N absorbed interstitially just under the Si-terminated NbSi2(10-12) surface (N adlayer at 9.8 at./nm² (10 at./cell), most weakly held atom buried at its energetically preferred site no more than 2.15 Å down, rest of the layer still on the surface) was studied in r²SCAN+rVV10 on rescaled rev-vdW-DF2 geometries (remark: the same calculation in rev-vdW-DF2 missed its lab check on pure metals; the layer reconstructs the surface, and other reconstructions may be lower), where its energy relative to the adsorbed state N* equals -0.17 eV.